* Mn3Fe2Co2 [R3m]: MEAM (force field) volume 11.7 Å³/atom
* Pt5Au [Cmmm]: GGA-PBEsol volume 15.3 Å³/atom